Calculated properties

We ran r2SCAN on Y on Mg's site in MgO in Fm-3m and found that its QTAIM charge of the Y atom with the defect in the +1 charge state is 2.12 e.

When gaseous TeO2Cl2⁺ (doublet, cation of: dichlorodioxotellurium) is calculated with ωB97X-D3(BJ), the Hirshfeld charge q(Te) is 0.94 e, the minimum Hirshfeld atomic charge q(O) is -0.23 e, the maximum Hirshfeld partial charge among the O atoms is -0.01 e, the Hirshfeld atomic charge of each Cl is 0.15 e, the Hirshfeld spin population ρ_spin(Te) is 0.03 and the minimum stockholder (Hirshfeld) spin population at an individual O atom is 0.04.

We ran r2SCAN ΔSCF on r2SCAN+rVV10 geometries on a Si atom (in Cl3Si; bonded to 3 Cl, and to 2 Mo of the surface) of the adsorbed product of the step SiCl4 → SiCl3* + Cl* on uncovered (110) face of molybdenum (0.89 nm⁻² coverage) (remark: not checked against measurements; the product may have lower forms) and found that its ΔE_B(Si 2p3/2) relative to Si bound to 4 Cl in SiCl4(g), with the adsorbate-free work function φ added to the Fermi-referenced E_B is -4.38 eV, its initial-state Si 2p3/2 CLS vs Si bonded to 4 Cl in SiCl4(g), after adding Φ of the adsorbate-free surface is -1.21 eV and its final-state (FS) term of the Si 2p3/2 CLS (ref. Si bound to 4 Cl in SiCl4 gas, adsorbate-free surface WF added) is -3.17 eV.

We ran ωB97M-V/SMD//B3LYP-D4 on the second transition state in the aqueous cleavage of the Si-O bond of Si(OH)3-OHf(OH)3 (a cluster model of a silicate of Hf) by acid hydrolysis with H3O⁺ (3 further explicit waters, etchant at 1 mol/L, associative path; at this point: H transfer) and found that its WBI of the Si–O bond to the leaving group is 0.58, its IAO partial charge of the central Si is 1.88 e and its charge of the departing O atom in the intrinsic atomic orbital basis is -0.83 e.

When an ordered monolayer of the amine C12H27N (R-NH2 → RNH2*, R = dodecyl) on bare Co(0001) (4.76 molecules per nm², 1 per cell) is calculated with rev-vdW-DF2, the number of gauche dihedrals in the tail chains is 0 per cell, the average number of bonds between adsorbate and surface, N_b is 1 per molecule and the N(molecule)–Co(surface) bond length is 2.13 Å.

When the SiCl⁺ + CF3⁻ channel in the electron-impact ion-pair dissociation of gas-phase Si(CF3)Cl is calculated with B2GP-PLYP-D3(BJ)//ωB97X-D3(BJ) (remark: not checked against measurements), the 0 K thermochemical threshold energy is 8.46 eV.

We ran r2SCAN on the B_Si–Va_Si pair in 4H-SiC (h-site Si next to h-site Si, N↑ − N↓ equivalent to 3 μB with defect charge -2 and 2 μB with defect charge -3, not the ground-state form but a metastable one at charge -3) (remark: the spin is unsure; the pair isn't bound at some charges; such barriers missed their lab check, and real ones can be far lower) and found that its classical electron-capture energy barrier from the crossing of the configuration-coordinate curves, initial charge -2 is 0.00 eV and its nonradiative electron capture barrier in the Marcus approximation, charge state -2 before capture is 0.00 eV.

We ran ωB97M(2)//PBE0-D3(BJ) on the gas-phase reaction Zr(NH2)4 → Zr(NH2)3 + NH2 (remark: not checked against measurements) and found that its bond strength as the dissociation enthalpy at T = 298 K is 414.9 kJ/mol.

We ran ωB97M-V//ωB97X-D3(BJ) on the reaction GeClI3(g) + e⁻ → GeClI2⁺(g) + I(g) + 2e⁻ (remark: not checked against measurements) and found that its 0 K thermochemical threshold energy is 10.14 eV.

When the reaction Zr* + 4 F* + 2 Hdmae(g) → Zr vacancy + ZrF2(dmae)2(g) + 2 HF(g) (dmae = 2-dimethylaminoethoxide) at a top Zr atom (originally bonded to 6 F) on β-ZrF4(100) slab (surface area of 1.54 nm² per cell) is calculated with r2SCAN+rVV10 (remark: this method missed its lab check on which materials etch), the overall reaction energy per atom removed is 3.15 eV.

We ran HSE06-D3//r2SCAN+rVV10 on atomic N adsorbed on bare bixbyite Y2O3(111) (adsorbate density 0.52 nm^-2) (remark: not checked against measurements) and found that its electronic adsorption energy ΔE_ads, exothermic negative is -2.00 eV and its ΔE_ads relative to ½ N2(g) is 2.91 eV.

We ran transition-state theory on rev-vdW-DF2//r2SCAN+rVV10 on the reaction N-H* + butanal → N-(butanal·H)* on AlN(0001) fully covered by NH2 and NH3 in a 3:1 ratio, one per top Al site (1.00 nm² surface unit cell, gas-phase pressure of 10 Pa) (remark: this method missed its lab check on sticking probabilities; a lower, reacted state exists; the polar slab has an unscreened field) and found that its Arrhenius activation energy E_a with the adsorbed state as initial state, T = 250 °C is 0.69 eV, its log10[k(250 °C)/s⁻¹] for the adsorbed precursor state reacting is 4.0, its log10(k_rev/s⁻¹) at 250 °C is 12.3 and its base-10 logarithm of the per-site forward rate in s⁻¹ at 250 °C, assuming no reverse reaction is -4.9.

We ran RPBE on rescaled r2SCAN geometries on an extra O atom in amorphous Ta50Si20N30 (in one cell, at the most stable site, with nearby atoms Ta 2.04, Ta 2.13, Ta 2.22, Ta 2.43 Å away, without zero-point energy) (remark: not checked against measurements; the glass itself settled at a site, which makes this unsure; a learned potential made the glass) and found that its E_sol (most stable site, per atom, vs. triplet O2 gas) is -2.64 eV.

We ran scalar-relativistic r2SCAN on a pair of neutral C and Cl atoms in vacuum (lowest electronic state found, positive when Cl carries the partial positive charge) and found that its permanent dipole moment (PDM) at R = 0.35 Å is -4.10 D, its permanent dipole moment (PDM) at R = 0.4 Å is -3.99 D, its permanent dipole moment (PDM) at R = 0.45 Å is -3.88 D, its permanent dipole moment (PDM) at R = 0.5 Å is -3.79 D, its permanent dipole moment (PDM) at R = 0.6 Å is -0.44 D and its permanent dipole moment (PDM) at R = 0.7 Å is -1.44 D.

We ran RPA+rSE@PBEsol//r2SCAN+rVV10 on InMe3 adsorbed on α-cristobalite SiO2(101) with 4.9 single silanols per nm² (coverage 0.61 per nm², intact) (remark: not checked against measurements) and found that its electronic adsorption energy ΔE_ads, exothermic negative is -0.78 eV.

When the etch reaction ZnO(s) + 2 HCl(g) + pyridine(g) → ZnCl2(py)(g) + H2O(g) (py = pyridine) of bulk ZnO in P63mc is calculated with RPBE//r2SCAN+rVV10 (remark: only r2SCAN+rVV10 has a lab check's verdict), the overall reaction energy per atom removed is -1.57 eV.